[r2SCAN-D4//ωB97X-D3(BJ)] gaseous MoCl2(CO)2, name: dicarbonyldichloromolybdenum (remark: the singlet is spin-contaminated, so the true gap is probably about twice this): relative electronic energy of the singlet (triplet = 0) = 0.20 eV
[r2SCAN] hcp Ru(0001) / D022 Al3Ta(112) junction, from bottom to top, interface supercell of 13:3 surface cells, strain no more than 2%, close-packed rows 21° off those of the crystal before (remark: an idealized interface): net Bader charge per unit area of the lower Ru = -8.2 e/nm², upper-Al3Ta net Bader charge per unit area = 8.2 e/nm²
[ωB97M-V/SMD//B3LYP-D4 with no outer waters] aqueous-phase [Al(HSO4)(H2O)5]2+, octahedral, singlet, ligand bound by 1 sulfuryl O, protonated at sulfuryl O; ligand, in any protonation state: sulfate: highest occupied MO energy = -11.494 eV, LUMO energy level (E_LUMO, potentially a diffuse state) = 0.229 eV, continuum-model energy of solvation = -1146.3 kJ/mol, total dipole moment (COM origin) = 30.28 D
[r2SCAN+rVV10] hydroxylated α-Al2O3(0001) (15.3 bridging OH/nm²), Cl atom (in Cl2HSi; bonded to Si; accepting an H bond from O; one of 2 alike) of the adsorbed product of the step O-H* + SiHCl3 → O-SiHCl2* + HCl, θ = 0.73 nm⁻² (remark: the product may have lower forms): d(Cl–Si) = 2.09 angstrom, H-to-acceptor distance in the hydrogen bond received from oxygen = 2.38 angstrom, height h above the top non-H atom of the adsorbate-free slab = 2.7 angstrom
[PBEsol] tetragonal Mg2Rh in I4/mmm, #139, r²SCAN geometry: a-axis ρ₀λ figure of merit in the constant-mean-free-path approximation = 14.9 ×10⁻¹⁶ Ω m², (ρ₀λ)_c, constant mean free path = 10.8 ×10⁻¹⁶ Ω m², constant-mean-free-path ρλ (harmonic mean over the three principal axes) = 13.2 ×10⁻¹⁶ Ω m²
[r2SCAN] amorphous In-Zn-O with In:Zn = 1:3, O atom (bonded to 1 In and 4 Zn; 2.82 Å from the defect) at an O vacancy holding one H (charge -1; as H on metal; the missing O was bonded to 2 In and 2 Zn; nearest metals Zn at 1.8 Å, In at 2.0 Å, In at 2.3 Å, Zn at 2.4 Å and Zn at 3.3 Å) (remark: not checked against measurements; a learned potential made the glass; it may ionize in a larger cell; metals trap two of the electrons, and in HSE06 such forms are almost never as stable as charge +1; without the cell's charged background, about 0.2 eV higher per unit of positive charge; with the core hole its sign may differ): initial-state oxygen 1s core-electron binding energy minus its mean value in the film without defects = 0.07 eV, O 1s binding energy shift without final-state effects, relative to the same atom in the absence of the defect = -0.02 eV
[transition-state theory on RPBE//r2SCAN+rVV10] (101) surface of α-cristobalite SiO2 with a single-silanol density of 4.9 nm⁻², etch step (*O)3Si(CF3) + HF(g) → (*O)3SiF + CHF3(g) (HF replacing CF3), lateral cell size: 1.63 nm² (remark: r2SCAN+rVV10 missed its lab check on barriers): log₁₀ of the barrier-crossing rate (s⁻¹ per free site) from the gas phase at 25 °C and 1 Torr = -31.5, log₁₀ of the barrier-crossing rate (s⁻¹ per free site) from the gas phase at 250 °C and 1 Torr = -16.8, log₁₀ of the barrier-crossing rate (s⁻¹ per free site) from the gas phase at 600 °C and 1 Torr = -8.8, log10 of the forward rate constant (s⁻¹) at 25 °C, starting from the adsorbed reactant = -27.2, log10 of the forward rate constant (s⁻¹) at 250 °C, starting from the adsorbed reactant = -9.9, log10 of the forward rate constant (s⁻¹) at 600 °C, starting from the adsorbed reactant = -0.6
[RPBE ΔSCF on r2SCAN+rVV10 geometries] bare NiAl(110), surface Ni atom (bonded to 6 Al and 4 Ni, and to Ga of the adsorbate; 0.2 Å below the adsorbate-free surface's top heavy atom) beside reacted GaCl3 (split into Cl2Ga (on Al and Ni) and Cl (on Al and Ni)), coverage 1.08 per nm² (remark: its lab check passed, but had no case like this; other products may be lower): Fermi-referenced Ni 2p3/2 XPS binding energy calibrated to a single measured peak = 853.10 eV, Ni 2p3/2 BE shift from the substrate signal = 0.23 eV
[ωB97X-D3(BJ)] complex formed by GaF3 and SiH3N(CH3)2 in the gas phase before they exchange ligands to produce Ga(N(CH3)2)F2 and SiH3F, singlet spin state: Ga–F distance (bond broken in the reaction) = 1.77 angstrom, bond order (Mayer) of the Ga–F bond broken on going from reactants to products = 0.92, Si–N distance (bond broken in the reaction) = 1.80 angstrom, bond order (Mayer) of the Si–N bond broken on going from reactants to products = 0.89, gallium–nitrogen distance for the bond that the reaction forms = 2.03 angstrom, MBO of the Ga–N bond that forms in the reaction = 0.55
[r2SCAN-D4//ωB97X-D3(BJ)] gas-phase dissociation Ru(EtCp)(dmpd) → Ru(dmpd) + EtCp, dmpd: 2,4-dimethylpentadienyl (remark: not checked against measurements): ΔE_diss(0 K) = 5.20 eV
[scalar-relativistic r2SCAN] isolated system of one neutral bromine atom and one neutral lanthanum atom, sign convention: + for a positive La end, state: lowest found: dipole moment at a separation of 1.3 Å = 2.61 D, dipole moment at a separation of 1.4 Å = -0.58 D, dipole moment at a separation of 1.5 Å = -1.75 D, dipole moment at a separation of 1.6 Å = -0.82 D, dipole moment at a separation of 1.8 Å = 0.68 D, dipole moment at a separation of 2 Å = 1.56 D
[r2SCAN+rVV10//rev-vdW-DF2] CH3N* dissociation to CH2N* + H* on the (110) face of the γ phase of TiAl, Al-terminated (remark: the same calculation in rev-vdW-DF2 missed its lab check; the slab's lower magnetic state isn't used): forward barrier Ea,fwd, referenced to the adsorbed reactant = 1.04 eV
[vdW-DF2] GeCl4/W(110), clean surface, coverage 0.88 per nm², reacted: split into GeCl (on W) and 3 × Cl (on W), 3 Ge-Cl bonds opened: shortest bond length between an Ge atom of the adsorbate and an W atom of the surface = 2.54 angstrom
[r2SCAN-D4//ωB97X-D3(BJ)] gas-phase ion-pair formation e⁻ + InH3(SMe2) → InH2(SMe2)⁺ + H⁻ + e⁻ (remark: not checked against measurements): 0 K thermochemical threshold energy = 7.98 eV
[r2SCAN] an O vacancy holding one H in amorphous In-Ga-Zn oxide (In:Ga:Zn = 1:3:6), charge 0, with H bonded to Ga at 1.64 Å, In at 2.06 Å, and 2.52 Å from the nearest O (remark: a learned potential made the glass): QTAIM charge of H = -0.48 e
[HSE06] an O vacancy with added NH near the interface of amorphous Al2O3 on amorphous InGaZn4O7, 0.1 Å into the amorphous Al2O3 from interface 1 (remark: one site in one model; a metastable level; the passivant doesn't stay bonded at the defect; includes a wider rearrangement of the stack; this method missed its lab check): thermodynamic transition level ε(+2/+1) relative to the valence band maximum of amorphous InGaZn4O7 = 2.06 eV
[CCSD(T)//PBE0-D3(BJ)] the gas-phase reaction WO2Br2 → WOBr2 + O (remark: not checked against measurements; a ground state's spin is unsure): BDE_298 = 678.8 kJ/mol
[BEEF-vdW + harmonic transition-state theory on rescaled rev-vdW-DF2 geometries and vibrations] inward diffusion of C at the Si-terminated C54-TiSi2(111) surface, axes a < b < c, 1.5 C atoms/nm², from its most stable site on the surface to that up to 2.15 Å deep (remark: not checked against measurements; the clean surface is partly reconstructed; a host atom moved far off its site): base-10 logarithm of the rate constant in s⁻¹ at 200 °C = -2.4, base-10 logarithm of the rate constant in s⁻¹ at 300 °C = 0.3, base-10 logarithm of the rate constant in s⁻¹ at 400 °C = 2.3
[B2GP-PLYP-D3(BJ)//ωB97X-D3(BJ)] the gas-phase dissociative ionization e⁻ + SiF2BrI → SiFBrI + F⁺ + 2 e⁻ (remark: not checked against measurements): 0 K thermochemical threshold energy = 23.82 eV
[LAK on r2SCAN geometries] a-In–Ga–Zn–O with cation ratio In:Ga:Zn = 1:2:1, H atom (neighbours Ga at 1.60 Å (which has 3 O), Ga at 2.20 Å (3 O), In at 2.23 Å (4 O); nearest O at 2.65 and 2.69 Å) at an O vacancy holding one H (charge 0; as H on metal; the missing O was bonded to 1 In, 2 Ga and 1 Zn; nearest metals Ga at 1.7 Å, In at 1.8 Å, Ga at 2.1 Å, Zn at 2.6 Å and Zn at 3.6 Å) (remark: not checked against measurements; a learned potential made the glass; this form is never the stable one in HSE06): ¹H Fermi contact hyperfine coupling = 105 MHz, ¹H hyperfine interaction along the principal axis of weakest coupling = 96.0 MHz, ¹H hyperfine interaction along the principal axis of second-strongest coupling = 98.0 MHz, largest-magnitude principal value of the ¹H hyperfine tensor = 121 MHz
[LAK on r2SCAN geometries] amorphous In-Ga-O with In:Ga = 1:2, O atom (bonded to 3 Ga; 3.21 Å from the defect) at interstitial H (charge -1; as a hydroxyl; nearest metals Ga at 2.5 Å, In at 2.6 Å, Ga at 2.6 Å, In at 2.8 Å and Ga at 2.9 Å) (remark: such values missed their lab check; a learned potential made the glass; metals trap two of the electrons, and in HSE06 such forms are almost never as stable as charge +1; includes a lasting rearrangement of the glass): oxygen-17 quadrupolar coupling C_Q = 3.35 MHz
[LDA] wurtzite-type ZnO with beryllium substituted on 33.3% of the cation sites, stress-free, Zn32Be16O48 SQS supercell, one configuration, monodomain (remark: not checked against measurements): piezoelectric coefficient e33 = 1.05 C/m2, piezoelectric coefficient e31 = -0.60 C/m2, piezoelectric coefficient e15 = -0.41 C/m2, thin-film piezoelectric stress constant e31,f (clamped) = -1.05 C/m2
[r2SCAN on r2SCAN+rVV10 geometries] gaseous bis(N,N'-diisopropylacetamidinato)magnesium (Mg(iPr-amd)2), C atom (bonded to 3 H and C; C-C 1.51 Å; one of 2 alike), isolated molecule: ground-state partial charge on C from Bader analysis = -0.05 e, final-state Bader charge of C, including the core-hole charge = -1.12 e
[harmonic transition-state theory on rev-vdW-DF2] the reaction Ni(CH2CHCH2)(Cp)* → Ni(CH2CHCH)(Cp)* + H* on Ni/Si-terminated NiSi(111) (remark: this method missed its lab check on barriers): log10(kf/s⁻¹) at 200 °C = 1.3, log10(kf/s⁻¹) at 300 °C = 3.4, log10(kf/s⁻¹) at 400 °C = 4.8, log10(k_rev/s⁻¹) at 300 °C, per site at unit coverages = -11.5, common logarithm of the reaction probability per molecule striking the surface from the gas at 300 °C = 0.0
[r2SCAN on r2SCAN+rVV10 geometries] bare Ru(0001), surface Ru atom (bonded to 9 Ru, and to N and C of the adsorbate; 0.1 Å below the adsorbate-free surface's top heavy atom; one of 2 alike) beside intact adsorbed 1,3-dimethylimidazol-2-ylidene, coverage 0.99 per nm²: ground-state partial charge on Ru from Bader analysis = 0.18 e, final-state Bader charge of Ru, including the core-hole charge = -0.13 e
[scalar-relativistic LDA] isolated system of one neutral boron atom and one neutral vanadium atom, most stable electronic state found, E = 0 for the dissociated atoms (remark: not checked against measurements): interaction energy at a separation of 0.8 Å = 50.78 eV, interaction energy at a separation of 0.9 Å = 28.08 eV, interaction energy at a separation of 1 Å = 15.11 eV, interaction energy at a separation of 1.1 Å = 7.704 eV, interaction energy at a separation of 1.2 Å = 3.341 eV, interaction energy at a separation of 1.3 Å = 0.537 eV
[PBEsol] single C atom adsorbed on Pd(111): nearest-neighbor Pd distance at the saddle point of the minimum-barrier hop = 1.81 angstrom, saddle-point height over the outermost atom of the clean surface, lowest-energy hopping path = 0.78 angstrom, Bader charge at the transition state of the lowest-barrier hop = -0.25 e, abs(μ_spin) on the adatom (Hirshfeld, easiest-hop saddle) = 0.00 Bohr magnetons
[PBEsol (partly with r2SCAN force constants) + T-matrix and Boltzmann transport] cubic gallium antimonide, C-for-Ga substitution, [defect] = 1×10²⁰ cm⁻³, q = +1, ignoring scattering from mobile carriers (remark: the same calculation in r2SCAN missed its lab check on dopants that give free carriers; the defect's scattering is probably a little low; the host's gap nearly or wholly closes in this functional; sensitive to a small gap between the defect's levels): mode-averaged phonon-defect scattering rate at ν = 0.5 THz = 0.032 ns⁻¹, mode-averaged phonon-defect scattering rate at ν = 1 THz = 1.3 ns⁻¹, mode-averaged phonon-defect scattering rate at ν = 1.5 THz = 33 ns⁻¹, mode-averaged phonon-defect scattering rate at ν = 2 THz = 69 ns⁻¹, mode-averaged phonon-defect scattering rate at ν = 3 THz = 3.6 ns⁻¹
[one-shot HSE06 on r2SCAN+rVV10 orbitals and geometries] a free-standing (101) film of 6 cation layers cut from tetragonal (P42/nmc) HfO2, indexed on a 3.6 × 3.6 × 5.2 Å cell, bare, doped with 1 Si for Hf per 45 Å² cell, dopants in the outermost cation layer (remark: not checked against measurements; the doped film is only metastable): reaction energy for Si doping from alpha-cristobalite, expelling monoclinic-phase HfO2 = 0.616 eV per Si
[HSE06 on r2SCAN geometries] chlorine-doped In2O3 (Ia-3) with [Cl_O] = 1.9×10²¹ cm⁻³ (4.17% of that sublattice), neutral dopants in a periodic supercell, undoped r2SCAN lattice parameters, without SOC (remark: not checked against measurements): EF − EC (rigid-band approximation, undoped host at the same electron concentration) = 1.708 eV, electronic density of states at EF from the undoped band structure, rigidly filled with the same number of conduction electrons = 2.3e+21 per eV per cm³
[ωB97M-V//ωB97X-D3(BJ)] dissociation of CuCl(CO) into Cu(CO) and Cl in the gas phase (remark: not checked against measurements): ΔE_diss(0 K) = 5.07 eV
[r2SCAN+rVV10] Yb-substituted AlN in the layered hexagonal phase, kept flat, with Yb at 33.3% cation-site occupancy, stress-free, Al32Yb16N48 SQS supercell, one configuration: effective coordination number of aluminum = 4.2, mean bond length of aluminum atoms = 1.973 angstrom, effective coordination number of ytterbium = 4.7, mean bond length of ytterbium atoms = 2.207 angstrom, effective coordination number of nitrogen = 4.1, mean bond length of nitrogen atoms = 2.028 angstrom